DFT results

When Sc-doped layered hexagonal GaN (50% of cation sites, layers held flat) (wz (0001) in-plane lattice, ε_∥ = -2%, 1 SQS, Ga24Sc24N48) is calculated with r2SCAN+rVV10, the volume per cation is 22.95 Å^3, the unit-cell c/a ratio is 1.454 and the in-plane film stress, averaged over the two in-plane directions (tensile > 0) is -28.6 GPa.